At the DFT-PBEsol level, the band of the torsion of OH bonded to Si (one mode per cell) at the reacting site after the step O-H* + SiPh(OMe)3 → O-SiPh(OMe)2* + MeOH on α-cristobalite SiO2(101) with 4.9 single silanols per nm² (1.6 nm² cell) (remark: not checked against measurements; another conformer than in r2SCAN+rVV10; the product may have lower forms) shows an IR band intensity per simulation cell (electric field along the surface normal) of 2.4 km/mol.